amorphous In-Ga-O with In:Ga = 1:1, O atom (neighbours Ga at 1.77 Å (which has 4 O), Ga at 1.79 Å (4 O)), undefected host, quenched structure no. 8, broadening width 1 eV, energies corrected to reproduce the experimental peak in ZnO | LAK with a full core hole on r2SCAN geometries (remark: not checked against measurements; a learned potential made the glass) | cross section at the 1st of 2 maxima in the O K-edge NEXAFS spectrum: 0.86 Mb | O K-edge absorption cross section at the 2nd of 2 peaks: 0.67 Mb
Ge(100)-(2×1), with one SH and one H on each dimer, and every SH on the same side of the row, those unreacted S-H bonds that were held in place (2 per cell) around the step S-H* + SiMe3(NMe2) → S-SiMe3* + HNMe2, 1.3 nm² cell | finite-field PBEsol (remark: not checked against measurements; each bond is taken as a local mode) | summed IR stretch intensity (before the step, E ⊥ surface): 0.0 km/mol